First-principles data

NbSrSbO6 (P-31c); r2SCAN meta-GGA; convex hull distance ΔE_hull 58 meV per atom; energy of cohesion 5.64 eV atom⁻¹; calculated density 5.06 g/cm^3; DFT+SOC formation energy -2.543 eV atom⁻¹
C11H9N3O4 (P2_1/m); HSE06 hybrid DFT; calculated Eg (direct) 4.07 eV; calculated Eg^SOC 3.92 eV
Mn2TlBr6 (P-31m); r2SCAN+U+rVV10; average net Bader charge per Tl atom 0.91 e; average net Bader charge per Mn atom 1.36 e; average net Bader charge per Br atom -0.61 e
Ni2Hf2P3 (C2/m); r2SCAN meta-GGA; mean Bader basin volume V_Bader of Hf 12.8 Å³; mean Bader basin volume V_Bader of Ni 11.5 Å³; mean Bader basin volume V_Bader of P 18.2 Å³